According to r2SCAN+rVV10 with HSE06 band edges, ZrO2 (110) (Fm-3m) on AlGaAs2 (100) (P-4m2) [zincblende (110)] has a valence offset (film less substrate) of -3.58 eV and a conduction offset (film less substrate) of -0.34 eV. At the r2SCAN+rVV10 with HSE06 band edges level, Cu2ZnGeTe4 (001) (I-4) on BaTiO3 (210) (P4mm) shows a valence offset (film less substrate) of 2.27 eV and a conduction offset (film less substrate) of -0.62 eV. According to r2SCAN+rVV10 with HSE06 band edges, P63/mmc BN(0001) on Fm-3m CrN(100) has a valence offset (film less substrate) of -2.26 eV and a conduction offset (film less substrate) of 1.64 eV. At the r2SCAN+rVV10 with HSE06 band edges level, BN (0001) (P6_3/mmc) on IrF3 (0001) (R-3c) shows a valence offset (film less substrate) of -0.59 eV and a conduction offset (film less substrate) of 1.69 eV. According to r2SCAN+rVV10, ZnSnSb2 (100) (I-42d) on InSb (100) (F-43m), lattice match 2 (remark: not checked against measurements) has a valence offset (film less substrate) of 0.14 eV and a conduction offset (film less substrate) of 0.31 eV. According to r2SCAN+rVV10 with HSE06 band edges, Fm-3m SrO(100) on Pnma Sb2Se3(100) has a valence offset (film less substrate) of -1.16 eV and a conduction offset (film less substrate) of 2.27 eV. At the r2SCAN+rVV10 with HSE06 band edges level, P4/nmm LaSF(001) on P21/m In6S7(101) shows a valence offset (film less substrate) of -2.12 eV and a conduction offset (film less substrate) of -0.47 eV. At the r2SCAN+rVV10 with HSE06 band edges level, Ca2Sn (001) (Pnma) on HfS2 (0001) (P-3m1) shows a valence offset (film less substrate) of 1.73 eV and a conduction offset (film less substrate) of 0.26 eV. According to r2SCAN+rVV10 with HSE06 band edges, TiS2 (0001) (P-3m1) on InSe (0001) (P6_3/mmc) has a valence offset (film less substrate) of -0.31 eV and a conduction offset (film less substrate) of -0.82 eV. According to r2SCAN+rVV10 with HSE06 band edges, AlGaN2 (100) (Pmc2_1) [wurtzite (11-20)] on SnWO4 (010) (Pnna) has a valence offset (film less substrate) of 0.23 eV and a conduction offset (film less substrate) of 2.84 eV. At the r2SCAN+rVV10 with HSE06 band edges level, I41/amd ScVO4(101) on F-43m GaAs(110) shows a valence offset (film less substrate) of -3.59 eV and a conduction offset (film less substrate) of -0.75 eV. At the r2SCAN+rVV10 with HSE06 band edges level, Si (100) (Fd-3m) on Mg3NF3 (100) (Pm-3m) shows a valence offset (film less substrate) of 3.03 eV and a conduction offset (film less substrate) of -1.33 eV. According to r2SCAN+rVV10 with HSE06 band edges, F-43m Li2AgSb(100) on Fm-3m CaS(100) has a valence offset (film less substrate) of 3.26 eV and a conduction offset (film less substrate) of 0.53 eV. At the r2SCAN+rVV10 with HSE06 band edges level, F-43m ZnTe(110) on R-3m RbDyO2(10-14) (remark: 4f levels left out) shows a valence offset (film less substrate) of 1.18 eV and a conduction offset (film less substrate) of -1.82 eV. At the r2SCAN+rVV10 with HSE06 band edges level, CdSe (100) (F-43m) on CoO (100) (Fm-3m) shows a valence offset (film less substrate) of -0.16 eV and a conduction offset (film less substrate) of -2.38 eV. According to r2SCAN+rVV10 with HSE06 band edges, Cu2ZnSiTe4 (001) (I-42m) on AgAlS2 (101) (I-42d) has a valence offset (film less substrate) of 1.44 eV and a conduction offset (film less substrate) of -0.87 eV.